DFT results

formula & symmetry & system & theory & remark & result \\
\hline
GaAl3P3Sb & P3m1 & V(Al)^× defect (next to 4 P), 32-atom host supercell & GGA-PBEsol & doubtful: the moment doesn't fit the electron count, so bands are partly filled on this k-mesh & calculated widest gap in the density of states around EF 0.259 eV; calculated electronic gap between occupied and empty levels 0.000 eV \\
In4PAs2Sb(100) surface & I-42m & slab thickness = 15.4 Å & MS-B86bl & doubtful: it includes the strain energy of another functional's geometry & surface energy γ 0.77 J/m2 \\
Co-Ni-Al compound CoNi3Al2 & P4mm & V(Ni)^× defect (site 2 of 3), 24-atom host supercell & GGA-PBEsol & - & average outward movement of the atoms coordinating the defect site -0.132 Å; maximum atomic displacement in the host lattice 0.248 Å \\
Ti-Ir-Al compound Ti2IrAl3 & P63/mmc & V(Ti)^× defect, 36-atom host supercell & SOGGA & - & DOS within ~0.4 eV of EF 0.894 states/eV per atom; spin polarisation near the Fermi level 2.83 %; total spin magnetic moment of the cell 3.628 μ_B; largest atomic spin magnetic moment 0.369 μ_B \\
Cd6SSe5 & Cmmm & - & GGA-PBEsol & - & formation enthalpy -0.48 eV per atom \\
rubidium tin zinc telluride (Rb2SnZn2Te4) & C2/m & (010) surface plane, slab thickness = 6.7 Å & HSE & - & calculated bandgap energy 1.74 eV \\
scandium titanium vanadium oxide (ScTi2VO6) & R3 & v(Ti)^× defect (site 2 of 2), 40-atom host supercell & r²SCAN & - & DOS within ~0.4 eV of EF 0.284 states/eV per atom; spin polarisation near the Fermi level 51.21 %; total spin magnetic moment of the cell 12 μ_B; largest atomic spin magnetic moment 1.966 μ_B \\
rubidium manganese iodide (Rb2MnI6) & Fm-3m & - & WC & - & magnetic moment per atom 0.34 μ_B/atom \\
Ag2Al2SSe3(100) surface & C2 & slab thickness = 10.8 Å & GGA-PBEsol & - & E_vac − E_CBM 4.61 eV \\
cadmium tin sulfide (Cd5Sn3S8) & Pmm2 & - & PET-OMat-S (machine-learned potential) & - & isotropic shear modulus μ (Hill approximation) 21.04 GPa; VRH-averaged elastic modulus E 56.53 GPa; highest zone-center phonon frequency of the computed cell 234.3 cm⁻¹; Poisson's ratio (Voigt–Reuss–Hill average) 0.344; vL (polycrystal) 4.030 km/s; polycrystalline shear wave velocity 1.967 km/s \\
argutite (germanium dioxide) & - & Mo(Ge) defect, 1 out of 8 & r2SCAN+D3(BJ) & - & total spin magnetic moment of the cell 2 μ_B; largest atomic spin magnetic moment 1.201 μ_B \\
CuAsTe3 & P21 & S substituting for As, 1 in 8 & SevenNet-l3i5 (machine-learned potential) & doubtful & substitutional energy -0.17 eV \\
Tl2HgSiTe4 & I-42m & H(i)^× defect, 32-atom simulation cell, with respect to the elemental phases & HSE & doubtful: it includes the strain energy of another functional's geometry & ΔEf 0.98 eV \\
Hf-Zr-Ir-Ga compound HfZrIrGa3 & R3m & - & GGA-PBEsol & - & V/N 16.3 Å^3/atom \\
Rb2Ag2ZrSe2Te2 & C2 & - & rVV10 & - & calculated widest gap in the density of states around EF 1.427 eV; calculated electronic gap between occupied and empty levels 1.427 eV \\
rhodium aluminum gallium germanide (Rh4Al3GaGe2) & Cm & - & r²SCAN & - & calculated bandgap energy 0.00 eV \\
InGa2As2Sb & I-4m2 & (100) surface, 4.2 Å film & GGA-PBEsol & - & surface energy γ 0.48 J/m2 \\
CaWO4 & P2/c & neutral Ar interstitial, 24-atom cell & HSE & - & maximum atomic displacement in the host lattice 1.027 Å \\
LaScB2O6 & R-3 & Sr substituting for La, 1 in 4 & r²SCAN & - & total spin magnetic moment of the cell 0.996 μ_B; largest atomic spin magnetic moment 0.058 μ_B \\
Ba-Ag compound Ba2Ag & I4/mmm & (100) surface plane, slab thickness = 12.2 Å & N12 & doubtful: it includes the strain energy of another functional's geometry & surface energy γ 0.50 J/m2 \\
MgCN2 (magnesium cyanamide) & R-3m & (10-10) surface plane, slab thickness = 5.6 Å & HISS & doubtful: the cells may differ in a second way, such as a distortion that only some of them made, so their differences needn't come from the stated change & calculated bandgap energy 2.97 eV \\
HfZrSn2S8 & - & (100) film, about 12 Å thick, with Te for the outermost S & TASK & - & E_vac − E_CBM 5.08 eV \\
AlB2-type vanadium diboride & P6/mmm & Cr(V) defect, 1 out of 8 & r²SCAN & - & unit cell dimension a 2.982 Å; c 3.003 Å; avg. dopant–NN distance (12 neighbors) 2.281 Å; relative change in volume per atom -0.553 % \\
scandium zinc aluminum germanide (Sc3ZnAl3Ge2) & P31m & V(Ge)^× defect, 27-atom host supercell & r²SCAN & - & average outward movement of the atoms coordinating the defect site -0.033 Å; maximum atomic displacement in the host lattice 0.068 Å \\
Y-Zn-Al compound Y2ZnAl & P4/mmm & V(Y)^× defect, 32-atom simulation cell, with respect to the elemental phases & r2SCAN+SOC & doubtful: it includes the strain energy of another functional's geometry & ΔEf 2.34 eV \\
Y8Zn2In & C2/m & (010) surface, 7.7 Å film & GGA-PBEsol & - & electron work function 3.30 eV \\
WAgCu & - & (100) film, about 11 Å thick, with Ni for the outermost Ag & HSE & - & electron work function 4.55 eV \\
strontium iridium germanide (SrIr2Ge2) & I4/mmm & (100) surface plane, slab thickness = 6.3 Å & rVV10 & doubtful: it includes the strain energy of another functional's geometry & surface energy γ 1.44 J/m2 \\
MgCdSSe & Cm & Be(Mg) defect (next to 1 S and 3 Se), 1 out of 8 & DD-r2SCANH & - & calculated widest gap in the density of states around EF 3.360 eV; calculated electronic gap between occupied and empty levels 3.360 eV \\
InGa2P2Sb(010) surface & Cm & slab thickness = 4.1 Å & r2SCAN+D4+SOC & doubtful: it includes the strain energy of another functional's geometry & surface energy γ 0.62 J/m2 \\
Sr2Zn4GaSn3 & P-4m2 & neutral Zn vacancy (site 3 of 3), 30-atom cell, from the pure elements & GGA-PBEsol & - & ΔEf 0.53 eV \\
zirconium titanium nitride (Zr2Ti3N5) & Immm & (010) surface plane, slab thickness = 8.8 Å & HSE & - & DOS within ~0.2 eV of EF 0.459 states/eV per atom \\